formula & case & functional & remark & result \\
\hline
heavily carbon-doped BAs (F-43m, 2.3×10²¹ dopant atoms/cm³ on 6.25% of the boron sites) & periodic neutral impurities, r2SCAN lattice of the undoped host, spin-orbit coupling neglected & r2SCAN & not checked against measurements; the band is ill-defined at some k-points; the Fermi level is uncertain & Fermi energy E$_{F}$ above the conduction-band minimum (CBM) 0.405 eV \\
BP (F-43m) with C on 1.56% of the B sites (6.7×10²⁰ cm⁻³) & periodic array of neutral dopants, at the undoped r2SCAN lattice, no spin-orbit coupling & LAK on r2SCAN geometries & not checked against measurements & rigid-band Fermi level above the CBM of the pristine host at the same electron density 0.188 eV; N(E$_{F}$) of the undoped host with rigid bands filled to the same electron concentration 5.4e+21 per eV per cm³ \\
Cl-doped wurtzite CdS (P6₃mc) with Cl on 2.78% of the S sites (5.5×10²⁰ cm⁻³) & periodic doping, neutral charge state, lattice vectors held at pristine r2SCAN+rVV10 values, SOC off & r2SCAN & not checked against measurements & Fermi energy E$_{F}$ above the conduction-band minimum (CBM) 0.932 eV \\
anatase TiO2 (I41/amd) with Cl on 0.781% of the O sites (4.6×10²⁰ cm⁻³) & periodic array of neutral dopants, at the undoped r2SCAN lattice, site symmetry m, no spin-orbit coupling & TASK on r2SCAN geometries & not checked against measurements; another form is close in energy, and other methods may prefer it & height of the Fermi level above the conduction band bottom in the undoped crystal with the same free-electron density and a uniform neutralising background 0.201 eV \\
InGaZnO$_{4}$:W (R3m) at a doping concentration of 7.7×10²⁰ cm⁻³ (6.25% of Zn replaced) & Ga and Zn in separate layers, periodic neutral dopants, undoped r2SCAN lattice, site symmetry 3m, no SOC & TASK on r2SCAN geometries & not checked against measurements & height of the Fermi level above the conduction band bottom in the undoped crystal with the same free-electron density and a uniform neutralising background 1.341 eV \\
InAlP2 (P-4m2) with Se on 3.12% of the P sites (6.8×10²⁰ cm⁻³) & ordered alloy, periodic array of neutral dopants, at the undoped r2SCAN lattice, no spin-orbit coupling & LAK on r2SCAN geometries & not checked against measurements & rigid-band Fermi level above the CBM of the pristine host at the same electron density 0.248 eV; N(E$_{F}$) of the undoped host with rigid bands filled to the same electron concentration 5.2e+21 per eV per cm³ \\
cubic BN (F-43m) with S on 6.25% of the N sites (5.3×10²¹ cm⁻³) & periodic array of neutral dopants, at the undoped r2SCAN lattice, no spin-orbit coupling & HSE06 on r2SCAN geometries & not checked against measurements; the Fermi level is uncertain & Fermi energy E$_{F}$ above the conduction-band minimum (CBM) 1.100 eV \\
Sb-substituted Zn$_{2}$SnO$_{4}$ (P$_{4122}$) (3.12% Zn-site substitution, [Sb] = 7.7×10²⁰ cm⁻³) & ordered neutral dopants, site CN = 4 (O neighbors), undoped-host lattice (r2SCAN), site sym. 2, w/o SOC & r2SCAN & not checked against measurements & height of the Fermi level above the conduction band bottom in the undoped crystal with the same free-electron density and a uniform neutralising background 0.969 eV \\
Ia-3 In$_{2}$O$_{3}$ with 9.5×10²⁰ Br atoms/cm³ occupying 2.08% of the O positions & periodic neutral impurities, r2SCAN lattice of the undoped host, spin-orbit coupling neglected & r2SCAN & not checked against measurements & height of the Fermi level above the conduction band bottom in the undoped crystal with the same free-electron density and a uniform neutralising background 1.212 eV \\
BP (F-43m) with C on 6.25% of the B sites (2.7×10²¹ cm⁻³) & periodic array of neutral dopants, at the undoped r2SCAN lattice, no spin-orbit coupling & HSE06 on r2SCAN geometries & not checked against measurements; the Fermi level is uncertain & Fermi energy E$_{F}$ above the conduction-band minimum (CBM) 0.472 eV \\
BAs (F-43m) with Te on 6.25% of the As sites (2.3×10²¹ cm⁻³) & periodic array of neutral dopants, at the undoped r2SCAN lattice, no spin-orbit coupling & HSE06 on r2SCAN geometries & not checked against measurements & rigid-band Fermi level above the CBM of the pristine host at the same electron density 0.450 eV; N(E$_{F}$) of the undoped host with rigid bands filled to the same electron concentration 9.2e+21 per eV per cm³ \\
cubic ZnS:Al (F-43m) with Al_Zn on 3.12% of Zn sites, 8.0×10²⁰ cm⁻³ & periodic neutral impurities, r2SCAN lattice of the undoped host, spin-orbit coupling neglected & LAK on r2SCAN geometries & not checked against measurements; the Fermi level is uncertain; the sampled k-points may miss some valleys & Fermi energy E$_{F}$ above the conduction-band minimum (CBM) 0.913 eV \\
MgZnO$_{2}$ in space group Pmc2₁ doped to 1.3×10²¹ cm⁻³ with Nb on the Mg sublattice (6.25% of sites) & periodically doped ordered alloy, neutral impurities, r2SCAN cell parameters from before doping, excluding SOC & HSE06 on r2SCAN geometries & not checked against measurements & rigid-band Fermi level above the CBM of the pristine host at the same electron density 1.103 eV; N(E$_{F}$) of the undoped host with rigid bands filled to the same electron concentration 2.2e+21 per eV per cm³ \\
MgZnO$_{2}$ in space group Pmc2₁ doped to 2.6×10²¹ cm⁻³ with Al on the Zn sublattice (12.5% of sites) & periodically doped ordered alloy, neutral impurities, r2SCAN cell parameters from before doping, excluding SOC & TASK on r2SCAN geometries & not checked against measurements & height of the Fermi level above the conduction band bottom in the undoped crystal with the same free-electron density and a uniform neutralising background 1.511 eV \\